O vacancy with added S near the amorphous ZrO2/amorphous Al2O3 interface (d_int = 0.1 Å (in a-Al2O3, from interface #1)) was studied in DFT-HSE06 (remark: one site in one model; this method missed its lab check), where its isotropic S-33 hyperfine coupling constant of the atom with the largest spin density, charge state +3 equals 42.7 MHz.

Within DFT-HSE06, a dangling bond on a Si atom bonded to three O, with S added, near the interface of SiO2 on Si(110) (d_int = 4.3 Å (in a-SiO2, from interface #2)) (remark: one site in one model; this method missed its lab check) is found to have an isotropic S-33 hyperfine coupling constant of the atom with the largest spin density, charge state 0 of 14.0 MHz.

Within DFT-HSE06, V_O + S near the interface of m-HfO2(001) on amorphous SiO2 (d = 0.7 Å from interface 1 into m-HfO2) (remark: one site in one model; this method missed its lab check) is found to have an isotropic S-33 hyperfine coupling constant of the atom with the largest spin density, charge state +3 of 47.2 MHz.